DFT results

Compound & Case & Functional & Remark & Result \\
\hline
SiO₂/4H-SiC (polar faces) & mean line of the regular Si atoms inside the 4H-SiC in a stack & HSE06 ΔSCF & one small model of the interface & core-level Si 2p binding energy (from the valence band maximum of 4H-SiC, calibrated to one measured line) 99.22 eV \\
HfO₂/SiO₂/(001) Si heterostructure & mean line of the regular Si atoms inside the amorphous SiO2 on the channel's upper face in a stack & PBEsol ΔSCF on HSE06 geometries & one small model of the interface; includes this model's interface dipole & core-level Si 2p binding energy (from the valence band maximum of Si, calibrated to one measured line) 103.04 eV \\